monoclinic ordered PbSi0.5Ge1.5 (space group No. 8) was studied in DFT (PBEsol) (remark: metallic, and in good metals electrons carry most of the heat; the lattice part leaves out scattering by electrons, so may be too high), where its wavenumber of the lowest-lying optical phonon at the Brillouin zone centre (negative if imaginary) equals 36.80 cm^-1, its lattice thermal conductivity (κxx + κyy + κzz)/3 at 300 K equals 7.145 W/m·K and its direction-averaged lattice contribution to the thermal conductivity at 300 K with every element isotopically pure equals 7.255 W/m·K.
Within DFT (PBEsol), tetragonal SnHf2Sb3 (space group No. 115) is found to have a wavenumber of the lowest-lying optical phonon at the Brillouin zone centre (negative if imaginary) of 67.04 cm^-1, a phonon-limited basal-plane resistivity at 300 K of 23.72 μΩ cm, a c-axis ρe-ph at 300 K of 81.48 μΩ cm, an electron-phonon coupling strength λ of 0.363 and a mean free path of electrons at 300 K of 8.053 nm.